Computed values

r2SCAN+rVV10 with HSE06 band edges predicts that a chlorine-on-selenium substitution in lanthanum diselenide (space group P2₁/c) (Wyckoff position 4e (0.13, 0.74, 0.13), at the chemical potential limit most favorable to the defect) (remark: further charges may be stable) has a formation energy (charge +1, Fermi level at VBM) of 0.40 eV and a formation energy (charge 0, Fermi level at VBM) of 1.06 eV.
r2SCAN with HSE06 band edges gives interstitial Li in wurtzite GaN (space group P63mc) (in the growth that favours it most) a formation energy (charge +1, Fermi level at VBM) of -0.78 eV and a formation energy (charge 0, Fermi level at VBM) of 2.39 eV.